the reaction SiHBr* → SiH* + Br* on Si-terminated C49-TiSi2(021) (axes a < c < b) | rev-vdW-DF2 | d$_{TS}$(Si-Br), breaking bond: 2.67 angstrom | magnitude of the TS imaginary frequency with the slab atoms held fixed: 54 cm^-1 | transition-state net Bader charge of the adsorbate: -0.37 e | ZPE correction to the forward barrier: -0.03 eV
SiBr$_{2}$Cl_ads → SiBrCl_ads + Br_ads on silicon-terminated tetragonal MoSi$_{2}$(112) | rev-vdW-DF2 | d$_{TS}$(Si-Br), breaking bond: 2.78 angstrom | magnitude of the TS imaginary frequency with the slab atoms held fixed: 7 cm^-1 | transition-state net Bader charge of the adsorbate: -0.60 e | ZPE correction to the forward barrier: -0.02 eV
the reaction SiBr* → Br* + Si* on Si-terminated TiSi(210) (axes b < c < a) | rev-vdW-DF2 | d$_{TS}$(Si-Br), breaking bond: 2.83 angstrom | magnitude of the TS imaginary frequency with the slab atoms held fixed: 21 cm^-1 | transition-state net Bader charge of the adsorbate: -0.69 e | ZPE correction to the forward barrier: -0.01 eV
splitting of chemisorbed SiBr$_{2}$I$_{2}$ into adsorbed SiBrI$_{2}$ and a bromine adatom on Si-terminated NbSi$_{2}$(10$\bar{1}$2) | rev-vdW-DF2 (remark: further bonds break past the saddle) | d$_{TS}$(Si-Br), breaking bond: 2.35 angstrom | magnitude of the TS imaginary frequency with the slab atoms held fixed: 26 cm^-1 | transition-state net Bader charge of the adsorbate: -0.41 e | ZPE correction to the forward barrier: -0.02 eV